Task: estimate the PBE+D3(BJ) result for a freestanding sheet of 1T-S2Ta (2L).
Answer: energy of cleavage 0.6 J/m²

Task: estimate the PBE result for ordered Rb3P0.5As0.5(11-20) surface (space group P-6m2) (15.3 Å thick layer).
Answer: γ_surf 0.2 J/m²

Q: What does WC give for the (010) surface of NbW (space group Cmmm) (6.7 Å film) (remark: doubtful: it includes the strain energy of another functional's geometry)?
A: The γ_surf is 3.0 J/m².

Task: estimate the PBE result for a Cd_Ca center in CaGe2 (space group P-3m1) (1 out of 9) (remark: doubtful).
Answer: ΔE_sub 1.8 eV

Task: estimate the HSE06 result for CdSe2Te2Zn3 (space group Fmm2) (remark: doubtful: it includes the strain energy of another functional's geometry).
Answer: mixing energy relative to Cd2TeSe and Zn2TeSe in the P-4m2 structure 6.115 meV atom⁻¹

Task: estimate the HSEsol result for a sheet of AlGa5Te3Se3 (remark: doubtful).
Answer: conduction band minimum below the vacuum level 3.7 eV

Task: estimate the PBEsol result for a neutral V_N center in Al2NP (space group R3m) (cell size N_atoms = 28).
Answer: average outward displacement of the defect's nearest neighbors 0.049 Å and maximum atomic displacement in the host lattice 0.565 Å

Task: estimate the PBE result for a slab model of the (10-10) surface of CaMg2 (slab thickness of about 11 Å) (remark: doubtful).
Answer: average DOS within approximately ±0.2 eV of the Fermi level 0.842 states/eV per atom

Q: What does PET-OMat-S (machine-learned potential) give for Al2PAs (space group Pmn21)?
A: The atomic volume is 22 Å³ per atom.

Q: What does PBE give for the (100) surface of TaWSi4 (space group C2/m) (8.0 Å film)?
A: The γ_surf is 2.1 J/m².

Q: What does r2SCAN give for N substituting for O (4-fold site) in HfZr2TiO8 (space group Fmm2) (1 in 16)?
A: The calculated maximum gap around the Fermi energy is 1.998 eV and the calculated occupied-unoccupied gap is 0.970 eV.

Task: estimate the HSE06 result for InN (space group F-43m).
Answer: calculated band-gap energy 0.5 eV
Experiment gives it a band gap of 0.61 eV (zincblende, direct).

Task: estimate the LDA result for AlAs4In2Sc(11-20) surface (space group P3m1) (10.6 Å thick layer) (remark: doubtful: it includes the strain energy of another functional's geometry).
Answer: γ_surf 0.7 J/m²

Task: estimate the r2SCAN result for INa(110) surface (space group Fm-3m) (6.8 Å thick layer).
Answer: calculated band-gap energy 3.7 eV
Experiment gives bulk INa (Fm-3m) a band gap of 5.8 eV.

Q: What does RPBE give for O3ScY(100) surface (space group C2/m) (5.8 Å thick layer)?
A: The VBM depth below vacuum is 5.5 eV.

Task: estimate the rev-vdW-DF2 result for the (010) surface of Hf2Ti2CN (space group Cmmm) (7.6 Å film).
Answer: E_vac − EF 3.5 eV